Task: estimate the MACE-MPA-0 (machine-learned potential) result for FePd$_5$Cu$_6$ (Immm) (remark: without LO-TO splitting).
Answer: highest-frequency Γ mode without LO–TO splitting 217 cm⁻¹

Q: What does PET-MAD-S 1.6 (machine-learned potential) give for MgHg$_2$S$_3$ (Imm2) (remark: without LO-TO splitting)?
A: The highest-frequency Γ mode without LO–TO splitting is 348 cm⁻¹.

Task: estimate the PBEsol result for Ti5WGe2Si2 (Cmmm) (remark: without LO-TO splitting).
Answer: highest-frequency Γ mode without LO–TO splitting 361 cm⁻¹

Task: estimate the SevenNet-0 (machine-learned potential) result for LaNi$_2$SnP (P4/nmm) (remark: without LO-TO splitting).
Answer: highest-frequency Γ mode without LO–TO splitting 317 cm⁻¹

Q: What does PBEsol give for TiNi5 (Cmmm) (remark: without LO-TO splitting)?
A: The highest-frequency Γ mode without LO–TO splitting is 282 cm⁻¹.

Task: estimate the PBEsol result for ordered PbS$_{0.2}$Se$_{0.4}$Te$_{0.4}$ (Imm2) (remark: without LO-TO splitting).
Answer: highest-frequency Γ mode without LO–TO splitting 180 cm⁻¹

Q: What does PBEsol give for V2WB6 (P6/mmm) (remark: without LO-TO splitting)?
A: The highest-frequency Γ mode without LO–TO splitting is 988 cm⁻¹.

Q: What does PET-OMat-S (machine-learned potential) give for ordered Mg$_{0.5}$Zn$_{0.5}$Se (Pna2$_1$) (remark: without LO-TO splitting)?
A: The highest-frequency Γ mode without LO–TO splitting is 286 cm⁻¹.

Q: What does PET-OMat-S (machine-learned potential) give for La$_3$In$_2$Ga$_2$ (C2/m) (remark: without LO-TO splitting)?
A: The highest-frequency Γ mode without LO–TO splitting is 216 cm⁻¹.

Q: What does PET-OMat-S (machine-learned potential) give for Cr$_2$Ta$_2$C$_3$ (C2/m) (remark: without LO-TO splitting)?
A: The highest-frequency Γ mode without LO–TO splitting is 730 cm⁻¹.

Task: estimate the PBEsol result for FrSnTe$_3$ (P$\bar{1}$) (remark: doubtful: it relaxed to a cell whose proportions differ from the given one's by over 8%; without LO-TO splitting).
Answer: highest-frequency Γ mode without LO–TO splitting 195 cm⁻¹

Task: estimate the PET-OMat-S (machine-learned potential) result for Sr2PdAl (R3m) (remark: without LO-TO splitting).
Answer: highest-frequency Γ mode without LO–TO splitting 269 cm⁻¹